First-principles data

F-terminated amorphous HfO₂ (6.7 F nm⁻²), F atom (bonded to Mo, and to Hf of the surface; one of 3 alike) of intact adsorbed MoF6, areal coverage of 0.84 per square nanometer
functional: HSE06 ΔSCF on r2SCAN+rVV10 geometries
remark: not checked against measurements; one small patch, and a learned potential made the glass; the surface is metastable, as it has a lower form; a bond of the surface opens
F 1s core-level shift (CLS) from the line of F bound to Mo in gas-phase MoF₆: -2.56 eV

Ru(0001) with a quarter monolayer of atomic oxygen adsorbed at hcp hollows in a (2×2) arrangement, F atom (bonded to S; one of 2 alike) of intact adsorbed SF4, areal coverage of 0.99 per square nanometer
functional: RPBE ΔSCF on r2SCAN+rVV10 geometries
remark: not checked against measurements; at best metastable, as a reacted form is lower; a bond of the surface opens
E_B(F 1s) plus adsorbate-free surface work function, minus E_B of F bonded to S in gaseous SF₄ (F–S 1.56 Å): -5.01 eV